rock-salt EuSe (Fm-3m); HSE06; C33: 105 GPa; C44: 23.0 GPa; C66: 23.0 GPa [experiment: C44 22.8 GPa (cubic, 77 K)]
Ti₃AlC₂ (P6₃/mmc, hexagonal); OFR2; C33: 313 GPa; C44: 127 GPa; C66: 147 GPa
wurtzite CdSe, geometry optimized at the r²SCAN+rVV10 level; diffusion Monte Carlo; cohesive energy E_coh: 2.55 eV/atom [experiment: cohesive energy 2.46 eV per atom (Born-Haber cycle)]
Gd(NO₃)(OH)₂ (P2₁, monoclinic); PBE0; spin magnetic moment μS on the gadolinium atom: 6.90 μ_B